r2SCAN+rVV10 predicts that the reaction SiH3Cl(g) → SiH2Cl* + H* (dissociative adsorption) at neighbouring atoms of two dimers in one row (bare Si and bare Si) on clean Si(001) 2×1 (surface supercell of 2.36 nm²) (remark: not checked against measurements) has an adsorption energy before reaction (negative if bound) of -0.48 eV.
ωB97M-V//r2SCAN+rVV10 predicts that the ligand transfer F* + Al(CH3)3 → CH3* + AlF(CH3)2, which hands CH3 to a top Al atom (originally bonded to 6 F) on α-AlF₃(011̄2) at its sixfold-coordinated site (cell area 1.92 nm²) (remark: not checked against measurements) has an adsorption energy before reaction (negative if bound) of -1.86 eV, a reaction energy (from the separated reactants to the separated products) of -0.06 eV, a reaction energy (from the separated reactants to the adsorbed products, before desorption) of -2.01 eV and a desorption energy of the gaseous product of 1.95 eV.
RPBE//r2SCAN+rVV10 predicts that the reaction Si3H8(g) + H* → SiH3* + Si2H6(g) (exchange with a surface group; the molecule's Si atom gives one of its own H atoms to the leaving group, and takes the surface's) at a surface Si atom on H-terminated Si₀.₅Ge₀.₅(001)-(2×1), pseudomorphically strained to Si (−2.0%) (surface supercell of 2.36 nm²) (remark: not checked against measurements; one random arrangement of the alloy) has an adsorption energy before reaction (negative if bound) of 0.44 eV, a reaction energy (from the separated reactants to the separated products) of -0.08 eV, a reaction energy (from the separated reactants to the adsorbed products, before desorption) of 0.16 eV and a desorption energy of the gaseous product of -0.23 eV.
HSE06-D3(BJ)//r2SCAN+rVV10 predicts that the etch step *ZrF4 + HF(g) → *ZrF4-F + H (on 1 O) (HF splitting its H-F bond) on fluorinated monoclinic ZrO2(-111), with 18.0 F per nm² (at a site with one Zr that starts bonded to O at 1.97, O at 1.99, O at 2.24, F at 2.02, F at 2.07, F at 2.16 and F at 2.36 Å, 1.33 nm² cell) (remark: not checked against measurements; the surface is metastable, as it has a lower form) has an adsorption energy before reaction (negative if bound) of -0.67 eV.
r2SCAN+rVV10 predicts that the reaction O-H* + Si(OEt)4 → O-Si(OEt)3* + EtOH (first ligand exchange) on a-SiO₂ with 4.1 OH/nm² (surface supercell of 1.45 nm²) (remark: not checked against measurements; one patch of a glass that a learned potential made) has an adsorption energy before reaction (negative if bound) of -1.52 eV, a reaction energy (from the separated reactants to the separated products) of -0.92 eV, a reaction energy (from the separated reactants to the separated products, at the best site found) of -1.05 eV, a reaction energy (from the separated reactants to the adsorbed products, before desorption) of -1.51 eV and a desorption energy of the gaseous product of 0.59 eV.
RPBE//r2SCAN+rVV10 gives the reaction O-H* + TaCl5 → O-TaCl4* + HCl (first ligand exchange) on hydroxylated α-Al2O3(0001), with 15.3 bridging OH per nm² (1.37 nm² cell) (remark: not checked against measurements) an adsorption energy before reaction (negative if bound) of -0.01 eV, a reaction energy (from the separated reactants to the separated products) of 0.13 eV, a reaction energy (from the separated reactants to the separated products, at the best site found) of -0.07 eV, a reaction energy (from the separated reactants to the adsorbed products, before desorption) of 0.19 eV and a desorption energy of the gaseous product of -0.06 eV.
RPBE//r2SCAN+rVV10 gives the reaction Ga(CH3)3(g) → Ga(CH3)2* + CH3* (dissociative adsorption; Ga(CH3)2 goes to the N atom and CH3 to the Ga atom) at two top atoms that surface each other across a trough (bare Ga and bare N) on clean (101̄0) surface of GaN (surface supercell of 1.32 nm²) (remark: not checked against measurements) an adsorption energy before reaction (negative if bound) of -0.15 eV and a reaction energy (from the separated reactants to the product) of -0.66 eV.
RPBE//r2SCAN+rVV10 gives the reaction Ga(CH3)3(g) → Ga(CH3)2* + CH3* (dissociative adsorption) at two bonded surface atoms (bare Ge and bare Ge) on otherwise hydrogen-covered germanium (110) surface (surface supercell of 1.36 nm²) (remark: not checked against measurements) an adsorption energy before reaction (negative if bound) of 0.15 eV and a reaction energy (from the separated reactants to the product) of -0.90 eV.